DFT results

With r2SCAN meta-GGA, we obtain for LiPt2Cu in Imma a ρ of 13.90 g/cm³, a decomposition energy (negative if stable) of 54 meV/atom, a cohesive energy (E_coh) of 4.59 eV/atom and a total DOS at the Fermi energy of 0.46 per eV per atom. With r2SCAN meta-GGA, we obtain for CsVWO6 in Fddd a volume of 18 Å³ per atom. Calculations on Na₂GeS₃ in Cmc2₁, #36 with PBEsol, for one domain at 0 K yield a magnitude of the longitudinal piezoelectric coefficient d33 along c of 11.1 pC/N. With r2SCAN+rVV10, we obtain for Ag₂IrNbS₄ in R3m, #160 a CBM effective mass of 0.39 m0. With r2SCAN meta-GGA, we obtain for syngenite (K₂Ca(SO₄)₂·H₂O) a net spin moment of 0.0 μ_B/atom. With r2SCAN meta-GGA, we obtain for MgAl₂Si₂ in P3̄m1, #164 a ρ of 2.34 g/cm³, a decomposition energy (negative if stable) of 38 meV/atom, a cohesive energy (E_coh) of 3.67 eV/atom and a total DOS at the Fermi energy of 0.13 per eV per atom. With PBEsol with the coupling to phonons, we obtain for BaSn3 in P63/mmc a linear specific heat coefficient of 6.39 mJ/(mol K²). Calculations on BeWN2 in R3m with r2SCAN meta-GGA yield a formation energy of -0.9 eV/atom. With HSE06 hybrid DFT, we obtain for Ba2NdBiO6 in C2/m (remark: 4f levels left out) a computed smallest valence-to-conduction band separation at the same k-point of 3.64 eV. With phonons alone in PBEsol, at 300 K, we obtain for Os₂AlSi in Fm3̄m, #225 a 300 K mean free path of conduction electrons of 10.7 nm. Calculations on RbH₂I₂Br in Imm2, #44 with r2SCAN+rVV10 yield a net spin moment of 0.0 μ_B/atom. Calculations on In₅Cr₃O₁₂ in I2₁3, #199 with r2SCAN+U yield a largest site-resolved magnetic moment of 2.47 Bohr magnetons, a spontaneous magnetization of 0.44 T and an energy change from FM to the most stable non-FM ordering of 16 meV per magnetic atom. Calculations on SrAl₄ in I4/mmm, #139 with r2SCAN meta-GGA yield a net spin moment of 0.0 μ_B/atom. Calculations on RbReO₂Cl₄ in P1, #1 with r2SCAN meta-GGA yield a formation energy of -1.4 eV/atom. Calculations on TlCl in Cmcm with the Wannier-Mott model (on r2SCAN's masses and permittivity) yield a Wannier-Mott exciton radius of 9.7 Å and an exciton binding energy Eb (Wannier–Mott model) of 0.163 eV. Calculations on Mn₂NH in P4/mmm, #123 with derived from r2SCAN and from harmonic phonons (PBEsol) yield a harmonic volumetric lattice heat capacity CV/V at 298 K (PBEsol) of 3.31 MJ/(m³·K).